Computed values

* F5 Fe1 Hg2 (I-4): r²SCAN ρ_calc 5.09 g/cm3, formation energy ΔE_cp relative to the most competing phases 190 meV per atom, E_coh per atom 3.05 eV per atom
* Bi5 Mg5 Pr2 (R-3m): r²SCAN atomic volume 30.1 Å3/atom
* Ru1 Si3 U2 (P6/mmm): r²SCAN net magnetization 0.00 μB/atom
* Cd1 O6 S2 (R-3): r²SCANh theoretical direct gap E_g^dir 5.42 eV, ρ_calc 3.48 g/cm3, formation energy ΔE_cp relative to the most competing phases 41 meV per atom
* O4 Ru1 Se1 (C2/m): r²SCAN+rVV10 largest atom-resolved magnetic moment 0.59 μ_B, saturation magnetic polarisation J_s 0.00 T, energy of the lowest non-ferromagnetic order relative to the ferromagnetic state -73 meV per magnetic atom
* Co1 O1 (P6₃/mmc): a study of an altermagnet's splitting in HSE06 (with r²SCAN+U's k-mesh correction) (remark: from a coarse k-mesh) average altermagnetic spin splitting (HSE06) 0.068 eV
* Ga4 Na1 (I4/mmm): r²SCAN ρ_calc 5.12 g/cm3, formation energy ΔE_cp relative to the most competing phases -33 meV per atom, E_coh per atom 2.67 eV per atom, DOS at E_F 0.18 per eV per atom
* Gd1 Na1 S3 Zn1 (Cmcm): PBE theoretical bandgap 1.96 eV
* Cr1 Li1 O4 V1 (Imma): r²SCAN atomic volume 9.9 Å3/atom
* Ru3Sn (Pm-3n): r²SCAN largest atom-resolved magnetic moment 1.21 μ_B, saturation magnetic polarisation J_s 0.69 T, absolute DOS spin polarization at E_F 2 %, energy of the lowest non-ferromagnetic order relative to the ferromagnetic state 31 meV per magnetic atom
* Li13 Sb3 Te2 (C2/m): PBEsol net magnetization 0.00 μB/atom
* As2 Cs1 Pd2 (I4/mmm): r²SCAN atomic volume 26.1 Å3/atom
* CsTaCl6 (C2/c): G0W0@r²SCAN, before the exciton theoretical fundamental gap from G0W0 without electron–hole interaction 5.40 eV
* Hf2OSe3 (P21/m): r²SCAN+rVV10 atomic volume 23.4 Å3/atom
* MgSiO2(OH)2 (Pm): r²SCAN+D3 ρ_calc 3.45 g/cm3; vs experimental value: MgSiO2(OH)2 (phase H, Pnnm): density 3.47 g/cm³
* Cu2BeSiSe4 (Pc): HSE06 theoretical direct gap E_g^dir 2.46 eV